{"formula": "Ga2Al2AsSb3", "sg": "Pm, monoclinic", "xc": "DFT-PBEsol", "enthalpy of formation [eV per atom]": -0.2}
{"formula": "BaCaRu2O6", "sg": "Imm2, orthorhombic", "xc": "DFT-PBE", "enthalpy of formation [eV per atom]": -1.7}
{"formula": "NiCoB2", "sg": "Pmn21, orthorhombic", "xc": "DFT-PBE", "enthalpy of formation [eV per atom]": -0.3}
{"formula": "LiEuIr", "sg": "Pnma, orthorhombic", "xc": "PBE+U", "enthalpy of formation [eV per atom]": -0.1}
{"formula": "TeO2", "sg": "P212121", "xc": "SCAN", "remark": "doubtful: it includes the strain energy of another functional's geometry", "enthalpy of formation [eV per atom]": -1.1, "expt.": "TeO2 (P41212): formation enthalpy = -322.6 kJ/mol (298 K)"}
{"formula": "TaSbO5", "sg": "P1, triclinic", "case": "P1 configuration, 33% heteroatomic pairs", "xc": "DFT-r2SCAN", "enthalpy of formation [eV per atom]": -2.2}
{"formula": "Li2NbBiO6", "sg": "R3, rhombohedral", "xc": "DFT-PBEsol", "enthalpy of formation [eV per atom]": -1.9}
{"formula": "HfSnS4", "sg": "I41/a, tetragonal", "xc": "PET-OMat-S (machine-learned potential)", "enthalpy of formation [eV per atom]": -0.8}